Cu₆Zn (R-3, No. 148), Cd incorporated on the Zn sublattice, 1 in 4 | DFT (r2SCAN) | near-Fermi-level density of states (DOS, window half-width ≈ 0.4 eV) 0.289 states/eV per atom